Computed values

Li4TeO5 (-121) [P-1, no. 2], outermost layer 0.5 O (out of Li4TeO5), subsurface Li4TeO4.5 (out of Li4TeO5) and Li4TeO5
functional: r²SCAN
surface energy: 0.89 J/m²

CaCu2P2 (103) [I4/mmm, no. 139], outermost layer Cu, subsurface P
functional: r²SCAN
surface energy: 0.43 J/m²

Mg2PtSi (0001) [P63/mmc, no. 194], outermost layer Mg, subsurface PtSi
functional: r²SCAN
surface energy: 0.90 J/m²

CaPt4Au (100) [F-43m, no. 216], outermost layer half a layer of Au, subsurface 2 Pt
functional: r²SCAN
surface energy: 1.45 J/m²